First-principles data

Zn2GeS4 (I-42m) by DFT-HSE06 => lattice thermal conductivity (LTC) along the highest-LTC direction, HSE06-BTE, 300 K 17.05 W/(m K), κL enhancement of the isotopically pure crystal over natural abundance at 300 K in HSE06 4.52 %
Sc2Te (Pnma, orthorhombic) by DFT-r2SCAN => net magnetization 0.00 μB/atom
monoclinic Cu2GeS3 (Cc, monoclinic) by phonons at Γ and the response to a field (r2SCAN) => static relative permittivity supplied to AMSET 13.9, polar phonon effective energy ħω_eff 36 meV
NaAlP2S6 (Fdd2), (110) surface by DFT-r2SCAN => VBM depth below vacuum 5.95 eV
Hg2SeS (P-4m2) by r2SCAN+rVV10 => density 7.80 g/cm3, E_compound − E_competing phases 38 meV/atom, atomisation energy per atom 2.03 eV per atom, electronic DOS g(EF) 0.01 per eV per atom
antifluorite Rb2O by DFT-r2SCAN => modulus of rigidity 11 GPa, elastic modulus 28 GPa
ZnInGaTe4 (I-4, tetragonal) by derived from AMSET without the carriers' screening of phonons (r2SCAN's bands fitted to HSE06's, with spin-orbit coupling), and from the phonons' Boltzmann equation (r2SCAN) => dimensionless figure of merit at 600 K, optimized over hole concentration, with the phonon thermal conductivity scaled from 300 K 0.335
half-Heusler MgPtSb by DFT-r2SCAN => modulus of rigidity 40 GPa, elastic modulus 106 GPa